Simulation summary

non-crystalline In–Ga–Zn oxide with [In]:[Ga]:[Zn] = 2:3:1, O atom (bonded to 1 In, 2 Ga and 1 Zn at 1.87 to 2.32 Å), undefected host, quenched structure no. 3 / r2SCAN meta-GGA (remark: such values missed their lab check; a learned potential made the glass) / ¹⁷O quadrupole coupling C_Q (eQV_zz/h): 2.62 MHz / asymmetry parameter of the nuclear quadrupole interaction: 0.61
non-crystalline In–Ga–Zn oxide with [In]:[Ga]:[Zn] = 2:1:2, O atom (bonded to 1 In, 1 Ga and 2 Zn; 2.74 Å from the defect) at an O vacancy (charge 0; the missing O was bonded to 2 In, 1 Ga and 1 Zn; nearest metals Zn at 1.5 Å, Ga at 1.6 Å, In at 2.7 Å, In at 2.7 Å and Zn at 3.2 Å) / HSE06 on r2SCAN geometries (remark: such values missed their lab check; a learned potential made the glass) / ¹⁷O quadrupole coupling C_Q (eQV_zz/h): -4.41 MHz
amorphous In-Ga-Zn oxide (In:Ga:Zn = 3:2:1), O atom (bonded to 3 In and 1 Ga; 2.40 Å from the defect) at an O vacancy (charge +2; the missing O was bonded to 2 In, 1 Ga and 1 Zn; nearest metals In at 2.3 Å, In at 2.3 Å, Ga at 2.3 Å, Zn at 2.4 Å and Ga at 3.6 Å) / LAK on r2SCAN geometries (remark: such values missed their lab check; a learned potential made the glass; includes a lasting rearrangement of the glass; the sign means little, as η is near 1) / ¹⁷O quadrupole coupling C_Q (eQV_zz/h): -2.69 MHz
non-crystalline In-Ga oxide of metal composition In:Ga = 1:5, O atom (bonded to 3 Ga; 2.55 Å from the defect) at an O vacancy holding one H (charge +1; as H on metal; the missing O was bonded to 3 Ga; nearest metals Ga at 2.0 Å, Ga at 2.1 Å, Ga at 2.2 Å, In at 3.5 Å and In at 3.7 Å) / HSE06 on r2SCAN geometries (remark: such values missed their lab check; a learned potential made the glass) / ¹⁷O quadrupole coupling C_Q (eQV_zz/h): 4.85 MHz
amorphous In-Ga-Zn oxide (In:Ga:Zn = 5:1:3), O atom (bonded to 2 In and 2 Zn; 2.54 Å from the defect) at interstitial H (charge +1; as a hydroxyl; nearest metals Zn at 2.4 Å, Zn at 2.5 Å, Zn at 2.5 Å, In at 2.6 Å and In at 2.7 Å) / LAK on r2SCAN geometries (remark: such values missed their lab check; a learned potential made the glass; the structure isn't a minimum in HSE06; includes a lasting rearrangement of the glass) / ¹⁷O quadrupole coupling C_Q (eQV_zz/h): 2.58 MHz
non-crystalline In–Ga–Zn oxide with [In]:[Ga]:[Zn] = 1:3:2, O atom (bonded to 1 In, 1 Ga and 1 Zn; 3.87 Å from the defect) at an O vacancy (charge 0; the missing O was bonded to 2 Ga and 2 Zn; nearest metals Zn at 1.5 Å, Ga at 1.5 Å, Zn at 2.3 Å, Ga at 2.3 Å and Ga at 3.5 Å) / HSE06 on r2SCAN geometries (remark: such values missed their lab check; a learned potential made the glass) / ¹⁷O quadrupole coupling C_Q (eQV_zz/h): 6.93 MHz
non-crystalline In–Ga–Zn oxide with [In]:[Ga]:[Zn] = 2:1:3, O atom (bonded to 1 In and 3 Zn; 3.40 Å from the defect) at interstitial H (charge -1; as H on metal; nearest metals Zn at 1.7 Å, Ga at 1.8 Å, In at 2.6 Å, Ga at 3.0 Å and Zn at 3.0 Å) / r2SCAN meta-GGA (remark: such values missed their lab check; a learned potential made the glass; usually not the lowest form at this charge) / ¹⁷O quadrupole coupling C_Q (eQV_zz/h): 2.12 MHz / asymmetry parameter of the nuclear quadrupole interaction: 0.15
amorphous In-Zn oxide (In:Zn = 1:5), O atom (bonded to 4 Zn; 3.04 Å from the defect) at interstitial H (charge -1; as a hydroxyl; nearest metals Zn at 2.2 Å, Zn at 2.3 Å, Zn at 2.4 Å, Zn at 2.4 Å and Zn at 2.5 Å) / r2SCAN meta-GGA (remark: such values missed their lab check; a learned potential made the glass; metals trap two of the electrons, and in HSE06 such forms are almost never as stable as charge +1; includes a lasting rearrangement of the glass) / ¹⁷O quadrupole coupling C_Q (eQV_zz/h): 1.89 MHz / asymmetry parameter of the nuclear quadrupole interaction: 0.61